Computed values

Formula & System & Functional & eQV_zz/h (⁶⁷Zn) [MHz] & Atomic spin population (Voronoi partitioning) [electrons] \\
\hline
wurtzite ZnO & defect pair of a Li atom occupying a Zn lattice site and a Zn monovacancy, charge -1, spin 1, about C1 symmetry, nucleus: Zn with 4 O at 1.90 to 2.02 Å, 3.92 Å from the atom with the most spin & DD-PBE0 on HSE06 geometries & 21.1 & 0.006 \\